cubic ScAl (space group Pm-3m), diffusion of interstitial Cl, exposed to Cl2 at 1 bar, extrapolated from infinite dilution, ignoring compound formation by r²SCAN + harmonic transition-state theory (remark: not checked against measurements) → log10 P (permeability in atoms/m/s, T = 100 °C) -13.2, log10 P (permeability in atoms/m/s, T = 400 °C) 0.7, log10 P (permeability in atoms/m/s, T = 800 °C) 7.2
tetragonal niobium trialuminide (space group I4/mmm), diffusion of interstitial O, direction of highest diffusivity, in the (001) plane, exposed to O2 at 1 bar, treated as a dilute solid solution with no compound precipitation by RPBE + harmonic transition-state theory on rescaled r²SCAN geometries and vibrations (remark: not checked against measurements; beyond the dilute limit, so only a formal value) → log10 P (permeability in atoms/m/s, T = 100 °C) 25.2, log10 P (permeability in atoms/m/s, T = 400 °C) 21.9, log10 P (permeability in atoms/m/s, T = 800 °C) 20.4
hexagonal tantalum disilicide (space group P6_222), diffusion of interstitial F, fast-diffusion direction, little anisotropy, 1 bar F2 atmosphere, dilute-limit model excluding compound formation by PBEsol + harmonic transition-state theory on rescaled r²SCAN geometries and vibrations (remark: not checked against measurements) → log10 P (permeability in atoms/m/s, T = 100 °C) -3.3, log10 P (permeability in atoms/m/s, T = 400 °C) 6.1, log10 P (permeability in atoms/m/s, T = 800 °C) 10.6
hexagonal tungsten monocarbide (space group P-6m2), diffusion of interstitial H, direction of maximum diffusivity [001], in H2 at 1 bar, extrapolated from infinite dilution, quantum tunneling and compound phases not considered by r²SCAN+rVV10 + harmonic transition-state theory on rescaled r²SCAN geometries and vibrations (remark: not checked against measurements) → log10 P (permeability in atoms/m/s, T = 100 °C) 2.5, log10 P (permeability in atoms/m/s, T = 400 °C) 10.3, log10 P (permeability in atoms/m/s, T = 800 °C) 13.9
cubic titanium(IV) carbide (space group Fm-3m), diffusion of interstitial H, tunneling neglected, 1 bar H2, assuming a dilute solution and no compound formation by r²SCAN + harmonic transition-state theory (remark: not checked against measurements) → log10 P (permeability in atoms/m/s, T = 100 °C) -0.6, log10 P (permeability in atoms/m/s, T = 400 °C) 8.4, log10 P (permeability in atoms/m/s, T = 800 °C) 12.6
cubic vanadium(IV) carbide (space group Fm-3m), diffusion of interstitial H, tunneling neglected, 1 bar H2, assuming a dilute solution and no compound formation by RPBE + harmonic transition-state theory on rescaled r²SCAN geometries and vibrations (remark: not checked against measurements; run without spin, though r2SCAN would give the crystal moments) → log10 P (permeability in atoms/m/s, T = 100 °C) -8.4, log10 P (permeability in atoms/m/s, T = 400 °C) 4.1, log10 P (permeability in atoms/m/s, T = 800 °C) 9.9
cubic rhodium aluminide (space group Pm-3m), diffusion of interstitial F, in 1 bar HF + 1 bar H2, dilute limit assumed, compound phases excluded by PBEsol + harmonic transition-state theory on rescaled r²SCAN geometries and vibrations (remark: not checked against measurements) → log10 P (permeability in atoms/m/s, T = 100 °C) -39.5, log10 P (permeability in atoms/m/s, T = 400 °C) -13.9, log10 P (permeability in atoms/m/s, T = 800 °C) -2.0
cubic platinum dialuminide (space group Fm-3m), diffusion of interstitial Cl, in 1 bar HCl + 1 bar H2, dilute limit assumed, compound phases excluded by r²SCAN + harmonic transition-state theory (remark: not checked against measurements; a lower, broken-up form of the interstitial isn't counted; an unconverged hop may be higher; the barrier differs much at the rougher settings that chose the path) → log10 P (permeability in atoms/m/s, T = 100 °C) -31.2, log10 P (permeability in atoms/m/s, T = 400 °C) -9.3, log10 P (permeability in atoms/m/s, T = 800 °C) 0.9